Computed values

When the band of the Mo-Cl stretch of Cl bonded to Mo (mixed with the motion of the slab's own bonds; one mode per cell) at the reacting site after the step Si-H* + MoCl5 → Si-MoCl4* + HCl on H-terminated Si(100)-(2×1) (one H per dimer atom) (1.2 nm² cell) is calculated with rev-vdW-DF2 (remark: the product may have lower forms; less sure, as it couples to atoms that were held), the harmonic vibrational wavenumber ν̃ is 301 cm^-1.

When Sn on Si's site next to interstitial H in alpha-quartz SiO2 [P3221] (charge +1, C1 symmetry, local vibrational mode: the highest of 2, mainly a stretch of O-H) is calculated with PBEsol at r2SCAN's lattice (remark: rough, as the stretch pulls hard on its neighbours), the ω_harm is 3020 cm^-1.